Simulation summary

* ZrO₂ (Pca2₁) doped with Ti at 6.25% of the cation sublattice, clamped to the polar phase's (001) plane at -3% biaxial strain, in its own lowest orientation, one quasi-random Zr30Ti2O64 cell: PBEsol (remark: not checked against measurements) min(a_pc, b_pc, c_pc) 4.879 Å, middle pseudocubic lattice parameter 5.091 Å, max(a_pc, b_pc, c_pc) 5.300 Å
* AlN(10-10), with one NH2 on each top Al and one H on each top N, after adsorbing 4.3 HCl per nm², 0.93 nm² cell: r2SCAN+rVV10 (remark: from a provisional projection) average H–N ICOHP of added H bonded to 1 N -8.53 eV, mean ICOBI per H–N bond, added H with 1 N neighbors 0.76